Calculated properties

We ran DFT-LDA on Zr2PtNiSi4 (zirconium platinum nickel silicide) [Pm, monoclinic] and found that its D_calc is 7.292 g cm⁻³, its avg. NN distance r_NN is 2.415 Å, its cell parameter a is 5.467 Å, its unit-cell edge length b is 3.672 Å, its c is 6.223 Å and its conventional unit cell angle β is 90.05 °.
When TiMoRu2 intermetallic [P4/mmm, tetragonal] is calculated with DFT (PBEsol), the D_calc is 10.09 g cm⁻³, the avg. NN distance r_NN is 2.617 Å, the cell parameter a is 2.958 Å, the c is 6.513 Å and the mean bond length between the Mo site and its 14 nearest neighbours is 2.865 Å.
We ran r2SCAN meta-GGA on NbGe (niobium germanide) [F-43m, cubic] and found that its D_calc is 5.561 g cm⁻³, its avg. NN distance r_NN is 2.523 Å, its cell parameter a is 5.826 Å and its mean bond length between the Nb site and its 4 nearest neighbours is 2.523 Å.
When Zr5C2P3 [R-3m, rhombohedral] is calculated with DFT (PBEsol), the D_calc is 6.031 g cm⁻³, the avg. NN distance r_NN is 2.463 Å, the cell parameter a is 3.500 Å, the c is 44.61 Å and the mean bond length between the P site and its 6 nearest neighbours is 2.602 Å.
We ran r2SCAN meta-GGA on RhSn [P213] (-1% uniaxial strain along [110]) and found that its D_calc is 10.75 g cm⁻³, its avg. NN distance r_NN is 2.689 Å, its minimum first-shell distance around Rh is 2.684 Å, its distance from Rh to its farthest first-shell neighbor is 3.192 Å and its average Poisson strain is 0.335 %.
When In3GaAlN5 [R3m] is calculated with r2SCAN meta-GGA, the D_calc is 6.194 g cm⁻³, the avg. NN distance r_NN is 2.009 Å, the cell parameter a is 3.372 Å, the c is 41.75 Å and the mean bond length between the N site and its 4 nearest neighbours is 2.075 Å.
We ran DFT (PBE) on ScCo6AsP3 [P-6m2, hexagonal] and found that its D_calc is 7.191 g cm⁻³, its avg. NN distance r_NN is 2.293 Å, its cell parameter a is 6.597 Å, its c is 3.471 Å and its first-shell ⟨d⟩ at the Co site is 2.445 Å.
We ran DFT (PBEsol) on LaFe4P12 [Im-3] (+2.25% biaxial strain in the (001) plane) and found that its D_calc is 5.076 g cm⁻³, its avg. NN distance r_NN is 2.284 Å, its minimum first-shell distance around La is 2.955 Å, its distance from La to its farthest first-shell neighbor is 3.392 Å and its strain perpendicular to the (001) plane is -0.997 %. Experimentally, unstrained LaFe4P12 (Im-3) has a density of 5.08 g/cm³ (X-ray density, X-ray diffraction).
We ran DFT (PBEsol) on HFeS2 [Cmcm, orthorhombic] (remark: doubtful) and found that its D_calc is 3.785 g cm⁻³, its avg. NN distance r_NN is 1.915 Å, its cell parameter a is 3.329 Å, its unit-cell edge length b is 14.65 Å, its c is 4.353 Å and its first-shell ⟨d⟩ at the S site is 2.056 Å.
We ran r²SCAN+rVV10 on hexagonal GST and found that its D_calc is 6.308 g cm⁻³, its avg. NN distance r_NN is 2.979 Å, its cell parameter a is 4.248 Å, its c is 17.29 Å and its mean bond length between the Sb site and its 6 nearest neighbours is 3.085 Å. Measurements on it find a density of 6.441 g/cm³ (trigonal, X-ray density) and a = 4.2, c = 17.2 Å (stable trigonal, electron diffraction).
When BaSrNI [R3m, rhombohedral] is calculated with DFT (PBEsol), the D_calc is 5.328 g cm⁻³, the avg. NN distance r_NN is 2.881 Å, the cell parameter a is 4.054 Å, the c is 24.03 Å and the mean bond length between the I site and its 6 nearest neighbours is 3.512 Å.
When W3HfSe6Te2 [P3m1, trigonal] is calculated with PBE+D3(BJ), the D_calc is 9.211 g cm⁻³, the avg. NN distance r_NN is 2.604 Å, the cell parameter a is 3.421 Å, the c is 25.96 Å and the mean bond length between the Hf site and its 6 nearest neighbours is 2.631 Å.